DFT results

Ta3Al5 (space group Pmmm), neutral V_Ta defect (next to 10 Al and 2 Ta), supercell of 32 atoms, under tantalum-rich conditions / PET-MAD-S 1.6 (machine-learned potential) / defect formation energy 1.26 eV
MoTe2, Bi_Mo defect in a sheet, with 12.5% bismuth / LDA / density of states within about 0.4 eV of the Fermi level 0.406 states/eV per atom
HfTaSe4 (space group P2/m), nanosheet, 1-layer / PBEsol (remark: doubtful) / density of states within about 0.2 eV of the Fermi level 0.379 states/eV per atom
AlAs (space group I-4m2), Sn_As defect, +1.5% biaxial strain in the (001) plane, 1/27 doping / PBE (remark: doubtful: the moment doesn't fit the electron count, so bands are partly filled on this k-mesh) / net spin moment of the cell 0.749 μB / largest spin moment on one atom 0.097 μB
GaBi, (110) film, about 9 Å thick / r2SCAN / ionization energy 4.20 eV
scheelite-type PbWO4 (space group I41/a), (001) surface, 9.0 Å film / PBE0@PBE / calculated band gap 5.08 eV; vs experiment: bulk PbWO4 (scheelite, I41/a): band gap = 3.9 eV
CaPd2As2 (100) (space group I4/mmm), d_slab = 8.6 Å / vdW-DF (remark: doubtful: it includes the strain energy of another functional's geometry) / surface energy 0.75 J/m2
ReCoP (010) (space group Pnma), d_slab = 7.5 Å / PBEsol / calculated band gap 0.00 eV
Sb6SSe4Te4 (space group Cm) / PET-MAD-S 1.6+D3(BJ) (machine-learned potential) / shear modulus (Hill average) 18.43 GPa / Young's modulus (Hill average) 45.92 GPa / Poisson's ratio (Hill average) 0.246
Ag6NbVO8 (space group C2) / PBE (remark: doubtful: it includes the strain energy of another functional's geometry) / energy of formation -1.15 eV/atom
MgZnO2 (space group P3m1), neutral V_O defect (site 5 of 6), relative to the pure elements, supercell of 36 atoms / PBE+D3 (remark: doubtful: it includes the strain energy of another functional's geometry) / defect formation energy 5.17 eV
Cd2Zn3S5 (11-20) (space group R3m), d_slab = 7.9 Å / rev-vdW-DF2 / electron affinity 4.33 eV
PtIr2Au3 (space group P4mm) / LDA / energy of formation 0.08 eV/atom
GeSiCSn (space group R3m) / PET-OMAD-S (machine-learned potential) / volume 18.3 Å³/atom
BaPb3S4O12 (space group Pm) / PBEsol / mean distance from Pb to its 9 nearest neighbours 2.763 Å / mean distance from Ba to its 9 nearest neighbours 2.811 Å
Li2TaNbO6 (space group R3), neutral V_Nb defect, 40 atoms per supercell / PBEsol / net spin moment of the cell 5 μB / largest spin moment on one atom 0.818 μB
Ge4S2SeTe (space group Cm) / PET-OMat-S (machine-learned potential) (remark: doubtful: it relaxed to a cell whose proportions differ from the given one's by over 8%) / shear modulus (Hill average) 15.95 GPa / Young's modulus (Hill average) 40.41 GPa / Poisson's ratio (Hill average) 0.267 / longitudinal speed of sound in a polycrystal 3.219 km/s / transverse speed of sound in a polycrystal 1.815 km/s / elastic Debye temperature 208.2 K
Th2S3-type Ti2O3 (space group Pnma), (100) surface, 7.8 Å film / PBE (remark: doubtful: it includes the strain energy of another functional's geometry) / surface energy 0.66 J/m2
CoNi2Al3 (space group P-3m1), Ga substituting for Al (next to 2 Co and 6 Ni), 1 in 18 / PBEsol / lattice constant a 4.031 Å / lattice constant c 4.943 Å / mean distance from the doped site to its 8 nearest neighbours 2.473 Å / change in volume per atom 0.066 %
Ni2TlS2 (space group I4/mmm), Fe substituting for Ni, 1 in 10 / MACE-MPA-0 (machine-learned potential) / substitution energy -0.35 eV
Hf3ZrO8 (space group I-42m), neutral Zr_Hf defect (site 1 of 2), relative to the pure elements, supercell of 24 atoms / MACE-MPA-0+D3(BJ) (machine-learned potential) / defect formation energy 0.63 eV
WPt3 (100) (space group I4/mmm), d_slab = 3.9 Å / PBE / surface energy 2.02 J/m2
Si3N4, (0001) film, about 7 Å thick, with As for the outermost N / HSE06@PBE / calculated smallest direct gap 2.046 eV
rutile VO2 (space group P42/mnm) / PBEsol / lattice constant a 4.538 Å / lattice constant c 2.805 Å / density 4.769 g/cm³ / mean distance to the nearest neighbour 1.906 Å / shortest distance between two atoms 1.906 Å; vs experiment: a = 4.54 Å (rutile, X-ray diffraction), density = 4.67 g/cm³ (rutile)
WMoS3Te (space group Pmn21), sheet, 1 layer / HSE06@PBE / calculated band gap 2.10 eV
GeSi2N4 (space group P2_1/m) / HSE06+D3(BJ) / calculated widest gap near the Fermi level 5.075 eV / calculated gap between filled and empty levels 5.075 eV
CoAuSe4 (010) (space group P2_1/c), d_slab = 12.0 Å / r2SCAN / net moment 0.18 μB/atom
Ca3Hf3Sn2C2 (space group P-4m2), Ta_Hf defect (site 1 of 2), with 16.7% tantalum / r2SCAN / lattice constant a 4.677 Å / lattice constant c 9.362 Å / change in volume per atom -0.869 %
RuB2 (space group Pmmn), neutral O interstitial, 24-atom cell, B-rich / WC (remark: doubtful: it includes the strain energy of another functional's geometry) / defect formation energy 0.80 eV
alpha-Sr2VO4 (space group I4/mmm), Bi substituting for V, 1 in 5 / HSE06 / net spin moment of the cell 4.999 μB / largest spin moment on one atom 0.758 μB
PdNiSi2 (010) (space group Pmc2_1), d_slab = 5.8 Å / PET-MAD-S 1.6 (machine-learned potential) / surface energy 1.86 J/m2
half-Heusler MgCuSn (110), d_slab = 6.5 Å / PET-MAD-S 1.6 (machine-learned potential) / surface energy 1.08 J/m2